Computed values

formula	space group	system	theory	closest yttrium–selenium distance, charge state +2 [angstrom]	Y displacement from the ideal lattice site, charge state +2 [angstrom]	closest yttrium–selenium distance, charge state 0 [angstrom]	Y displacement from the ideal lattice site, charge state 0 [angstrom]	closest yttrium–selenium distance, charge state -2 [angstrom]	Y displacement from the ideal lattice site, charge state -2 [angstrom]
orthorhombic Sb₂Se₃	Pnma, No. 62	yttrium atom occupying an antimony lattice site (Y_Sb), substitutional on Wyckoff letter c (multiplicity 4), selenium coordination number 6, mean neighbour distance 2.95 Å	HSE06 hybrid DFT	2.86	0.72	2.87	0.40	2.83	0.45